tetragonal Mn3Pd4Sn in I4/mmm by r2SCAN => states at the Fermi level 0.31 per eV per atom
tetragonal Fe2Rh4ZnAl in P4/mmm by r2SCAN => states at the Fermi level 0.098 per eV per atom
rhombohedral CaBi3O6 in R-3 by r2SCAN => states at the Fermi level 0.25 per eV per atom
Ca3In4Sn in Cmcm by r2SCAN => states at the Fermi level 0.36 per eV per atom
orthorhombic Sr2IrZn3 in Fmmm by r2SCAN => states at the Fermi level 0.60 per eV per atom
WPd12Al3 in P4/mmm by r2SCAN => states at the Fermi level 0.46 per eV per atom
tetragonal W3NiRh4 in I4/mmm by r2SCAN => states at the Fermi level 0.65 per eV per atom
rhombohedral Na2TlHgCl6 in R3 by r²SCAN+rVV10 => states at the Fermi level 0.31 per eV per atom
trigonal TiVGeC in P-3m1 by r2SCAN => states at the Fermi level 0.36 per eV per atom
tetragonal Hf2TiInN in P4/mmm by r2SCAN => states at the Fermi level 0.32 per eV per atom
monoclinic SrPt2InSb in P2_1/m by r2SCAN => states at the Fermi level 0.50 per eV per atom
monoclinic La3Y in C2/m by r2SCAN => states at the Fermi level 1.31 per eV per atom
orthorhombic CuAu5 in Amm2 by r2SCAN => states at the Fermi level 0.28 per eV per atom
hexagonal HfZrZn6 in P-6m2 by r2SCAN => states at the Fermi level 0.44 per eV per atom
Nb2RhIr9 in P4/mmm by r2SCAN => states at the Fermi level 0.73 per eV per atom
orthorhombic NiPt2Cu5 in Pbam by r2SCAN => states at the Fermi level 0.49 per eV per atom